Computed values

DFT (PBEsol) run on Pd2AsTe3 [#164] finished: lowest zone-center optical phonon frequency (negative if imaginary) = 69.65 cm⁻¹
DFT (PBEsol) run on Ru3Ge [P63/mmc] finished: calculated energy band gap = 0.00 eV
mBJ run on Sr2NI [#166] (remark: doubtful) finished: harmonic average of the effective mass of holes over crystal directions = 3.917 mₑ
r2SCAN meta-GGA run on Zn2Mg2SSe3 [#156] finished: mean atomic volume = 23.6 Å^3/atom
PET-OMat-S (machine-learned potential) run on Hf8NiCo3 [#123] finished: VRH shear modulus G = 45.71 GPa, E_Hill = 122.4 GPa, stiffness matrix element C11 = 214.7 GPa, stiffness matrix element C12 = 84.25 GPa, stiffness matrix element C13 = 99.70 GPa, stiffness matrix element C33 = 151.4 GPa
r2SCAN meta-GGA run on Al3N2As [#119], (001) in-plane biaxial strain of +0.75% finished: lowest zone-center optical phonon frequency (negative if imaginary) = 149.9 cm⁻¹
AM05 run on CrNiCo4Al2 [#166] finished: density of states N(E) averaged over approximately EF ± 0.2 eV = 1.122 states/eV per atom, spin polarization P close to the Fermi level = 26.60 %, maximum spin magnetic moment on a single atom = 1.367 Bohr magnetons
DFT (PBEsol) run on TiTaWCo [#216] finished: B0 = 224 GPa